r²SCAN gives RhSbAs in P2₁/c a magnetic moment per atom of 0.00 μB per atom.

r²SCAN gives Zr₂HS₃Cl₃ in Cm a magnetic moment per atom of 0.00 μB per atom.

r²SCAN gives wurtzite GaP in P6₃mc a magnetic moment per atom of 0.00 μB per atom.

r²SCAN predicts that LiTi₅N₆ in C2/m has a magnetic moment per atom of 0.00 μB per atom.

rev-vdW-DF2 predicts that ReNCl₄ in I4 has a magnetic moment per atom of 0.00 μB per atom.

r²SCAN gives AgSbP2S6 in R-3 a magnetic moment per atom of 0.00 μB per atom.

r²SCAN gives Na2PbSCl2 in I4/mmm a magnetic moment per atom of 0.00 μB per atom.

r²SCAN gives NdBi2O4I in P4/mmm (remark: 4f moments left out) a magnetic moment per atom of 0.00 μB per atom.